compound & symmetry & case & method & remark & result \\
\hline
Ba$_{3}$CaPdO$_{6}$ & R-3c & holes & r²SCAN + SOC & - & Seebeck coefficient at room temperature and a carrier concentration of 1e+18 cm⁻³ 606 μV K⁻¹; Seebeck coefficient at room temperature and a carrier concentration of 1e+19 cm⁻³ 409 μV K⁻¹; Seebeck coefficient at room temperature and a carrier concentration of 1e+20 cm⁻³ 218 μV K⁻¹; Seebeck coefficient at room temperature and a carrier concentration of 1e+21 cm⁻³ 69 μV K⁻¹ \\
MnCr$_{2}$Se$_{2}$S$_{2}$ & F-43m & at 300 K & r2SCAN & - & lattice contribution to the thermal conductivity 11 W/(m K); k$_{L}$ (no isotope scattering) 11 W/(m K); lattice thermal conductivity κ$_{L}$ for 100 nm grains 4.6 W/(m K); phonon thermal diffusivity 5.8 mm²/s; isochoric heat capacity per unit volume 1.89 MJ/(m³ K); specific-heat-weighted anharmonic phonon linewidth in percent of frequency 0.64 \\
Li$_{2}$(OH)I & Pnma & - & r2SCAN & - & high-frequency edge of the phonon DOS 3700 cm⁻¹; highest zone-centre LO frequency 3700 cm⁻¹; phonon band center 558 cm⁻¹; T$_{D}$ derived from the average phonon frequency 1071 K; maximum phonon gap 2895 cm⁻¹; zero-point vibrational energy (ZPVE) 103.8 meV atom⁻¹ \\
TiRh$_{4}$Zn$_{2}$Al & P4/mmm & - & r2SCAN & - & a-axis plasma energy 3.9 eV; Drude plasma energy ħω_p in the c direction 4.3 eV \\
NaErSe$_{2}$ & R-3m & at 300 K & r2SCAN & - & 50% thermal conductivity accumulation frequency 64 cm⁻¹; 90% thermal conductivity accumulation frequency 139 cm⁻¹ \\
ZrSeS$_{2}$ & P2$_{1}$/m & - & r²SCAN+rVV10 & - & E_above_hull 54 meV atom⁻¹; cohesive energy 5.04 eV/atom; calculated density 4.37 g cm⁻³ \\
Zr$_{3}$Ni$_{4}$Sb$_{2}$As$_{2}$ & I-42m & free carriers (electrons) & HSE06 + SOC & - & Seebeck coefficient at 900 K and a carrier concentration of 1e+18 cm⁻³ -293 μV K⁻¹; Seebeck coefficient at 900 K and a carrier concentration of 1e+19 cm⁻³ -452 μV K⁻¹; Seebeck coefficient at 900 K and a carrier concentration of 1e+20 cm⁻³ -282 μV K⁻¹; Seebeck coefficient at 900 K and a carrier concentration of 1e+21 cm⁻³ -127 μV K⁻¹ \\
Ca$_{2}$MnGeO$_{6}$ & P2$_{1}$/c & - & r²SCAN+U & - & rms displacement of Ge along the a axis at 298 K 0.053 Å; rms vibrational amplitude of Ge in the b direction at 298 K 0.052 Å; 298 K rms displacement ⟨u_c²⟩^(1/2) of germanium atoms 0.053 Å; rms displacement of O along the a axis at 298 K 0.072 Å; rms vibrational amplitude of O in the b direction at 298 K 0.076 Å; 298 K rms displacement ⟨u_c²⟩^(1/2) of oxygen atoms 0.074 Å \\
CuAlSeS & I2$_{1}$2$_{1}$2$_{1}$ & - & r2SCAN & - & average vibrational frequency of the copper atoms 114 cm⁻¹; average vibrational frequency of the aluminum atoms 318 cm⁻¹; average vibrational frequency of the selenium atoms 165 cm⁻¹; average vibrational frequency of the sulfur atoms 276 cm⁻¹ \\
Sr$_{2}$DySbO$_{6}$ & P2$_{1}$/c & - & r2SCAN & - & high-frequency edge of the phonon DOS 747 cm⁻¹; phonon band center 308 cm⁻¹; T$_{D}$ derived from the average phonon frequency 591 K; maximum phonon gap 79 cm⁻¹; zero-point vibrational energy (ZPVE) 57.3 meV atom⁻¹; c$_{V}$(298 K) 0.363 J/g·K \\
K2PbBe2F8 & R-3m & holes & HSE06 + SOC & - & peak relaxation-time-normalized power factor at room temperature 19 ×10¹⁰ W/(m K² s); peak relaxation-time-normalized power factor at 600 K 24 ×10¹⁰ W/(m K² s); peak relaxation-time-normalized power factor at 900 K 25 ×10¹⁰ W/(m K² s) \\
CsAu3Se2 & P-3m1 & electrons & HSE06 + SOC & - & Seebeck coefficient at room temperature and a carrier concentration of 1e+18 cm⁻³ -508 μV K⁻¹; Seebeck coefficient at room temperature and a carrier concentration of 1e+19 cm⁻³ -313 μV K⁻¹; Seebeck coefficient at room temperature and a carrier concentration of 1e+20 cm⁻³ -139 μV K⁻¹; Seebeck coefficient at room temperature and a carrier concentration of 1e+21 cm⁻³ -49 μV K⁻¹ \\
Bi$_{2}$TeS$_{5}$ & Cmcm & - & r²SCAN + SOC & The undoped crystal's own electrons and holes change the coefficient by 10 μV/K or more up to 10¹⁹ per cm³ at 600 K and up to 10²⁰ at 900 K, and the second set's often at heavier doping and lower temperature too. Those values, of which some even have their sign reversed, hang on the gap, and on giving electrons and holes the same relaxation time. r2SCAN usually makes a gap too narrow. HSE06 gives these bands a gap of 0.59 eV & undoped conductivity σ along lattice vector a divided by scattering time τ at room temperature 0.012 ×10¹⁸ per Ω m s; undoped conductivity σ along lattice vector a divided by scattering time τ at 600 K 1.3 ×10¹⁸ per Ω m s; undoped conductivity σ along lattice vector a divided by scattering time τ at 900 K 7.6 ×10¹⁸ per Ω m s; undoped electrical conductivity over relaxation time along the b axis at room temperature 0.00039 ×10¹⁸ per Ω m s; undoped electrical conductivity over relaxation time along the b axis at 600 K 0.038 ×10¹⁸ per Ω m s; undoped electrical conductivity over relaxation time along the b axis at 900 K 0.20 ×10¹⁸ per Ω m s \\
Th$_{3}$N$_{4}$ (trithorium tetranitride) & R-3m & - & r2SCAN & - & 298 K rms displacement ⟨u_c²⟩^(1/2) of thorium atoms 0.067 Å; 298 K rms displacement ⟨u_⊥c²⟩^(1/2) of thorium atoms 0.069 Å; 298 K rms displacement ⟨u_c²⟩^(1/2) of nitrogen atoms 0.093 Å; 298 K rms displacement ⟨u_⊥c²⟩^(1/2) of nitrogen atoms 0.093 Å \\
half-Heusler HfPdSn & F-43m & holes & r²SCAN + SOC & The undoped crystal's own electrons and holes change the coefficient by 10 μV/K or more up to 10¹⁹ per cm³ at 600 K and up to 10²⁰ at 900 K, and the second set's often at heavier doping and lower temperature too. Those values, of which some even have their sign reversed, hang on the gap, and on giving electrons and holes the same relaxation time. HSE06 gives these bands a gap of 0.57 eV & Seebeck coefficient at 900 K and a carrier concentration of 1e+18 cm⁻³ -19 μV K⁻¹; Seebeck coefficient at 900 K and a carrier concentration of 1e+19 cm⁻³ 98 μV K⁻¹; Seebeck coefficient at 900 K and a carrier concentration of 1e+20 cm⁻³ 296 μV K⁻¹; Seebeck coefficient at 900 K and a carrier concentration of 1e+21 cm⁻³ 135 μV K⁻¹ \\
Sr$_{2}$HfSnO$_{6}$ & P2$_{1}$/c & free carriers (electrons) & r²SCAN + SOC & - & Seebeck coefficient at 600 K and a carrier concentration of 1e+18 cm⁻³ -509 μV K⁻¹; Seebeck coefficient at 600 K and a carrier concentration of 1e+19 cm⁻³ -318 μV K⁻¹; Seebeck coefficient at 600 K and a carrier concentration of 1e+20 cm⁻³ -172 μV K⁻¹; Seebeck coefficient at 600 K and a carrier concentration of 1e+21 cm⁻³ -76 μV K⁻¹ \\
C$_{3}$H$_{12}$NNaO$_{8}$P$_{2}$ & P-1 & free carriers (electrons) & r²SCAN + SOC & - & Seebeck coefficient at 600 K and a carrier concentration of 1e+18 cm⁻³ -621 μV K⁻¹; Seebeck coefficient at 600 K and a carrier concentration of 1e+19 cm⁻³ -423 μV K⁻¹; Seebeck coefficient at 600 K and a carrier concentration of 1e+20 cm⁻³ -228 μV K⁻¹; Seebeck coefficient at 600 K and a carrier concentration of 1e+21 cm⁻³ -50 μV K⁻¹ \\
α-strontium monouranate & - & - & r2SCAN & - & minimum U–O interatomic distance 1.97 Å; minimum Sr–O interatomic distance 2.53 Å \\
SrAuScS$_{3}$ & P2$_{1}$/m & at 600 K & r2SCAN & - & median heat-carrier speed in the least thermally conductive direction 1.1 km s⁻¹; median phonon lifetime (heat-carrying modes, minimum-κ direction) 4.3 ps \\
Ca$_{6}$Si$_{2}$O & Fm-3m & free carriers (electrons) & r²SCAN + SOC & The undoped crystal's own electrons and holes change the coefficient by 10 μV/K or more up to 10¹⁸ per cm³ at 600 K and up to 10¹⁹ at 900 K, and the second set's often at heavier doping and lower temperature too. Those values hang on the gap, and on giving electrons and holes the same relaxation time. r2SCAN usually makes a gap too narrow. HSE06 gives these bands a gap of 0.73 eV & Seebeck coefficient at 900 K and a carrier concentration of 1e+18 cm⁻³ -224 μV K⁻¹; Seebeck coefficient at 900 K and a carrier concentration of 1e+19 cm⁻³ -230 μV K⁻¹; Seebeck coefficient at 900 K and a carrier concentration of 1e+20 cm⁻³ -158 μV K⁻¹; Seebeck coefficient at 900 K and a carrier concentration of 1e+21 cm⁻³ -86 μV K⁻¹ \\
4H-zinc monosulfide & - & - & r2SCAN & signs depend on the cell's orientation & r33 Pockels coefficient -2.03 pm/V; r13 Pockels coefficient 0.96 pm/V; r51 Pockels coefficient 0.96 pm/V \\
SrYCuTe3 & Cmcm & holes & HSE06 + SOC & - & Seebeck coefficient at 600 K and a carrier concentration of 1e+18 cm⁻³ 502 μV K⁻¹; Seebeck coefficient at 600 K and a carrier concentration of 1e+19 cm⁻³ 310 μV K⁻¹; Seebeck coefficient at 600 K and a carrier concentration of 1e+20 cm⁻³ 154 μV K⁻¹; Seebeck coefficient at 600 K and a carrier concentration of 1e+21 cm⁻³ 43 μV K⁻¹ \\
BiPO4 & P21/m & - & r2SCAN & - & Fröhlich α (holes) 3.53; polaron binding energy E$_{p}$ (holes) 195 meV; hole-polaron mass m$_{pol}$ 2.5 mₑ; average ħω_LO 52 meV \\
scheelite-type BaMoO4 & I41/a & - & HSE06 & - & high-frequency dielectric constant 3.25; index of refraction (n) 1.80; birefringence 0.007; reflectivity below the band gap 0.082; clamped-ion polarisability 10.3 Å³ per formula unit \\
BiRe2O6 & C2/c & holes & r²SCAN + SOC & The undoped crystal's own electrons and holes change the coefficient by 10 μV/K or more up to 10²¹ per cm³ at 300 K, up to 10²¹ at 600 K and up to 10²¹ at 900 K, and the second set's often at heavier doping and lower temperature too. Those values, of which some even have their sign reversed, hang on the overlap, and on giving electrons and holes the same relaxation time. r2SCAN can close a real gap. HSE06 gives these bands no gap & Seebeck coefficient at 600 K and a carrier concentration of 1e+18 cm⁻³ -14 μV K⁻¹; Seebeck coefficient at 600 K and a carrier concentration of 1e+19 cm⁻³ -14 μV K⁻¹; Seebeck coefficient at 600 K and a carrier concentration of 1e+20 cm⁻³ -15 μV K⁻¹; Seebeck coefficient at 600 K and a carrier concentration of 1e+21 cm⁻³ -21 μV K⁻¹ \\
Dy$_{3}$BeCrS$_{7}$ & P6$_{3}$ & at 300 K & r2SCAN & - & median group velocity v$_{g}$ of the heat carriers in the direction of maximum thermal conductivity 2.0 km s⁻¹; median lifetime of heat-carrying phonons along the direction of highest thermal conductivity 12 ps \\
LaCuZnP$_{2}$ & P3m1 & - & r2SCAN & without LO-TO splitting & maximum zone-center phonon frequency (no LO-TO splitting) 331 cm⁻¹ \\
Ba3MgMo2O9 & C2 & - & r²SCAN+U & - & rms displacement of Ba along the a axis at 298 K 0.075 Å; rms vibrational amplitude of Ba in the b direction at 298 K 0.076 Å; 298 K rms displacement ⟨u_c²⟩^(1/2) of barium atoms 0.075 Å; rms displacement of Mg along the a axis at 298 K 0.075 Å; rms vibrational amplitude of Mg in the b direction at 298 K 0.071 Å; 298 K rms displacement ⟨u_c²⟩^(1/2) of magnesium atoms 0.073 Å \\
YBiO$_{4}$ & P2/c & free carriers (electrons) & r²SCAN + SOC & - & peak relaxation-time-normalized power factor at room temperature 2.6 ×10¹⁰ W/(m K² s); peak relaxation-time-normalized power factor at 600 K 7.1 ×10¹⁰ W/(m K² s); peak relaxation-time-normalized power factor at 900 K 13 ×10¹⁰ W/(m K² s) \\
β-disilver telluride & P2$_{1}$/c & holes & r²SCAN + SOC & The undoped crystal's own electrons and holes change the coefficient by 10 μV/K or more up to 10²⁰ per cm³ at 300 K, up to 10²⁰ at 600 K and up to 10²⁰ at 900 K, and the second set's often at heavier doping and lower temperature too. Those values hang on the overlap, and on giving electrons and holes the same relaxation time. r2SCAN can close a real gap. HSE06 gives these bands a gap of 0.03 eV & peak relaxation-time-normalized power factor at room temperature 20 ×10¹⁰ W/(m K² s); peak relaxation-time-normalized power factor at 600 K 47 ×10¹⁰ W/(m K² s); peak relaxation-time-normalized power factor at 900 K 65 ×10¹⁰ W/(m K² s) \\
Cu2ZnSiTe2Se2 & Fmm2 & - & r2SCAN & - & E_above_hull 48 meV atom⁻¹; cohesive energy 3.27 eV/atom; calculated density 5.53 g cm⁻³; DFT+SOC formation energy -0.327 eV/atom \\
KNaMoO$_{2}$F$_{4}$ & P4/nmm & holes & r²SCAN + SOC & The holes are so heavy that they may hop rather than move in bands, which the calculation assumes & Seebeck coefficient at 600 K and a carrier concentration of 1e+18 cm⁻³ 802 μV K⁻¹; Seebeck coefficient at 600 K and a carrier concentration of 1e+19 cm⁻³ 604 μV K⁻¹; Seebeck coefficient at 600 K and a carrier concentration of 1e+20 cm⁻³ 405 μV K⁻¹; Seebeck coefficient at 600 K and a carrier concentration of 1e+21 cm⁻³ 203 μV K⁻¹ \\